Computed values

At the DFT-r2SCAN level, A15 Cr3Pt (space group Pm-3n) (at 6 GPa) shows a near-Fermi-level density of states (DOS, window half-width ≈ 0.2 eV) of 1.404 states/eV per atom.